{"compound": "amorphous InGaZnO4 (cooled at 270 K/ps)", "system": "O atom (neighbours Ga at 1.86 Å (which has 5 O), Ga at 1.86 Å (3 O), Ga at 2.16 Å (5 O); 3.13 Å from the defect) at an O vacancy (charge 0; the missing O was bonded to 1 In and 2 Ga; nearest metals Ga at 1.4 Å, Ga at 1.5 Å, In at 2.3 Å, In at 3.3 Å and In at 3.7 Å)", "method": "HSE06 on r²SCAN geometries", "remark": "such values missed their lab check; a learned potential made the glass; includes a lasting rearrangement of the glass", "oxygen-17 quadrupolar coupling C_Q [MHz]": 6.05, "EFG asymmetry parameter η": 0.62}